(100)-oriented orthorhombic NaSr3Sb2H surface (Immm, orthorhombic), 11.8 Å thin film by BEEF-vdW => work function 3.47 eV
(100)-oriented tetragonal Ag2AlBSe4 surface (I-4, tetragonal), 14.4 Å thin film by GGA-PBEsol => surface energy 0.61 J/m2
MgTiAu4 (P4/mmm), (101) surface, 12.7 Å film by r2SCAN+SOC => density of states within about 0.2 eV of the Fermi level 0.652 states/eV per atom
tetragonal Hf2NbAg (P4/mmm, tetragonal) by SevenNet-l3i5 (machine-learned potential) (remark: doubtful: it relaxed to a cell whose proportions differ from the given one's by over 8%) => elastic constant C44 48.67 GPa, Poisson's ratio (Hill average) 0.419
(11-20)-oriented trigonal TaW4Mo surface (P-3m1, trigonal), 11.2 Å thin film by MS0 (remark: doubtful: it includes the strain energy of another functional's geometry) => surface energy 3.43 J/m2
(100)-oriented orthorhombic BaCuSnSb surface (Cmcm, orthorhombic), 11.8 Å thin film by HISS => density of states within about 0.2 eV of the Fermi level 0.419 states/eV per atom
trigonal InB3N4 (P3m1, trigonal), neutral B monovacancy (site 2 of 3), 32-atom host supercell by r²SCAN => computed widest gap near the Fermi level 0.863 eV, computed gap between filled and empty levels 0.000 eV
(001)-oriented orthorhombic BaMg2Au surface (Cmcm, orthorhombic), 4.2 Å thin film by HSE (remark: doubtful: it includes the strain energy of another functional's geometry) => surface energy 0.66 J/m2
(11-20)-oriented hexagonal Ti2SnN surface (P6_3/mmc, hexagonal), 6.3 Å thin film by HSE => work function 3.89 eV
triclinic MoWOsTe4 (P-1, triclinic) by HSE => electron effective mass 0.74 m_e
orthorhombic AgAu3Al2 (Amm2, orthorhombic) by EAM (force field) => volume 17.3 Å³/atom
(001)-oriented monoclinic Mg2GeSi2O8 surface (C2/m, monoclinic), 22.9 Å thin film by GGA-PBEsol => computed smallest direct gap 2.543 eV
rhombohedral Ba2BiTaO6 (R-3, rhombohedral), Zr dopant on a Bi site, 1 of 4 replaced by vdW-DF3-opt1 (remark: doubtful: it includes the strain energy of another functional's geometry) => substitution energy -4.99 eV
(11-20)-oriented hexagonal YSeF surface (P6_3/mmc, hexagonal), 5.9 Å thin film by vdW-DF2 => computed band gap 2.25 eV
chalcopyrite CuInS2 (I-42d), Nb substituting for In, 1 in 8 by r2SCAN+D3(BJ)-ATM => substitution energy 0.39 eV
(100)-oriented tetragonal YRh3P surface (I4mm, tetragonal), 5.9 Å thin film by r2SCAN+SOC => work function 4.20 eV